Simulation summary

Formula	Symmetry	Method	Remark	Result
MnF	R-3m	HSE06	-	largest site-resolved magnetic moment 4.10 μ_B; saturation magnetisation μ_0M_s 0.00 T
Cu1 Ge1 In2 O6	Pmmn	r2SCAN	-	largest site-resolved magnetic moment 0.66 μ_B; saturation magnetisation μ_0M_s 0.00 T; energy of the lowest non-ferromagnetic order relative to the ferromagnetic state -10 meV per magnetic atom
F1 Mg2 Se4 V1	P-1	r2SCAN+rVV10	-	largest site-resolved magnetic moment 1.84 μ_B; saturation magnetisation μ_0M_s 0.00 T; energy of the lowest non-ferromagnetic order relative to the ferromagnetic state -6 meV per magnetic atom
Lu1 O3 Ti1	Cc	r2SCAN+U	the magnetic order is undecided	largest site-resolved magnetic moment 0.64 μ_B; saturation magnetisation μ_0M_s 0.06 T; energy of the lowest non-ferromagnetic order relative to the ferromagnetic state 0.0 meV per magnetic atom
CoSbF6	P-1	r2SCAN+U+rVV10	the magnetic order is undecided	largest site-resolved magnetic moment 2.62 μ_B; saturation magnetisation μ_0M_s 0.17 T; energy of the lowest non-ferromagnetic order relative to the ferromagnetic state -7 meV per magnetic atom
Ba3 Bi1 O4 Sn1	P4/nmm	r2SCAN	-	largest site-resolved magnetic moment 0.23 μ_B; saturation magnetisation μ_0M_s 0.02 T; magnitude of the spin polarization at the Fermi level 37 %; energy of the lowest non-ferromagnetic order relative to the ferromagnetic state 14 meV per magnetic atom
Ca2 O4 V1	Pbca	HSE06	-	largest site-resolved magnetic moment 0.76 μ_B; saturation magnetisation μ_0M_s 0.00 T; energy of the lowest non-ferromagnetic order relative to the ferromagnetic state -40 meV per magnetic atom
Mn2WO7	P-1	r2SCAN+U+rVV10	the magnetic order is undecided	largest site-resolved magnetic moment 2.54 μ_B; saturation magnetisation μ_0M_s 0.09 T; energy of the lowest non-ferromagnetic order relative to the ferromagnetic state -16 meV per magnetic atom
Mn1 Ni2 Si5 Y2	Ibam	r2SCAN	-	largest site-resolved magnetic moment 2.03 μ_B; saturation magnetisation μ_0M_s 0.00 T; magnitude of the spin polarization at the Fermi level 0.00 %; energy of the lowest non-ferromagnetic order relative to the ferromagnetic state -15 meV per magnetic atom
CrTc2O2F7	C2/c	HSE06	-	largest site-resolved magnetic moment 2.43 μ_B; saturation magnetisation μ_0M_s 0.00 T; energy of the lowest non-ferromagnetic order relative to the ferromagnetic state -224 meV per magnetic atom
Ni1 Se6 Sn1 Y2	Pnma	r2SCAN	-	largest site-resolved magnetic moment 0.85 μ_B; saturation magnetisation μ_0M_s 0.00 T; magnitude of the spin polarization at the Fermi level 0.00 %; energy of the lowest non-ferromagnetic order relative to the ferromagnetic state -14 meV per magnetic atom
HfMoO4	C2/m	r2SCAN+U	-	largest site-resolved magnetic moment 1.15 μ_B; saturation magnetisation μ_0M_s 0.00 T; energy of the lowest non-ferromagnetic order relative to the ferromagnetic state -4 meV per magnetic atom
C1 Lu2 Mn1 N2 O3	P-6m2	r2SCAN+rVV10	-	largest site-resolved magnetic moment 3.96 μ_B; saturation magnetisation μ_0M_s 0.00 T; energy of the lowest non-ferromagnetic order relative to the ferromagnetic state -100 meV per magnetic atom
Cu2CoSe3	I4/mmm	r2SCAN+rVV10	-	largest site-resolved magnetic moment 1.64 μ_B; saturation magnetisation μ_0M_s 0.19 T; magnitude of the spin polarization at the Fermi level 3 %; energy of the lowest non-ferromagnetic order relative to the ferromagnetic state 7 meV per magnetic atom
Cu1 P2 Pd1 V1	Pnma	r2SCAN+rVV10	the magnetic order is undecided	largest site-resolved magnetic moment 0.29 μ_B; saturation magnetisation μ_0M_s 0.00 T; magnitude of the spin polarization at the Fermi level 0.00 %; energy of the lowest non-ferromagnetic order relative to the ferromagnetic state -1 meV per magnetic atom
Al1 Cr1 In1 Mn1 Ti4	R3m	r2SCAN	-	largest site-resolved magnetic moment 3.61 μ_B; saturation magnetisation μ_0M_s 0.07 T; magnitude of the spin polarization at the Fermi level 76 %
Cr2 S1 Se2	C2/c	r2SCAN+rVV10	-	largest site-resolved magnetic moment 2.84 μ_B; saturation magnetisation μ_0M_s 0.74 T; energy of the lowest non-ferromagnetic order relative to the ferromagnetic state 25 meV per magnetic atom
Ga1 Nb1 V2	Fm-3m	r2SCAN	-	largest site-resolved magnetic moment 2.07 μ_B; saturation magnetisation μ_0M_s 0.00 T; energy of the lowest non-ferromagnetic order relative to the ferromagnetic state -336 meV per magnetic atom
BaCu2Ni2F12	Pn-3	r2SCAN+U	-	largest site-resolved magnetic moment 1.62 μ_B; saturation magnetisation μ_0M_s 0.00 T; energy of the lowest non-ferromagnetic order relative to the ferromagnetic state -224 meV per magnetic atom
Ti3Ru2Ir3Si2O20	Cmmm	r2SCAN+U	the magnetic order is undecided	largest site-resolved magnetic moment 0.86 μ_B; saturation magnetisation μ_0M_s 0.09 T; magnitude of the spin polarization at the Fermi level 18 %; energy of the lowest non-ferromagnetic order relative to the ferromagnetic state 0.0 meV per magnetic atom
Ir2 Mn1 O5	C2/m	r2SCAN+U	the magnetic order is undecided	largest site-resolved magnetic moment 4.22 μ_B; saturation magnetisation μ_0M_s 0.11 T; magnitude of the spin polarization at the Fermi level 4 %; energy of the lowest non-ferromagnetic order relative to the ferromagnetic state -59 meV per magnetic atom
Co3 Cr1 Li4 O8	R-3m	r2SCAN+U	-	largest site-resolved magnetic moment 2.37 μ_B; saturation magnetisation μ_0M_s 0.00 T; energy of the lowest non-ferromagnetic order relative to the ferromagnetic state -93 meV per magnetic atom
Ag4 Cu3 F10	Immm	r2SCAN+U	-	largest site-resolved magnetic moment 0.80 μ_B; saturation magnetisation μ_0M_s 0.00 T
Ge1 O6 W2	Pmc21	r2SCAN	the magnetic order is undecided	largest site-resolved magnetic moment 0.09 μ_B; saturation magnetisation μ_0M_s 0.04 T; magnitude of the spin polarization at the Fermi level 45 %; energy of the lowest non-ferromagnetic order relative to the ferromagnetic state 2 meV per magnetic atom